Within DFT-r2SCAN, NbW [Fd-3m] is found to have a V/N of 16.7 Å³/atom.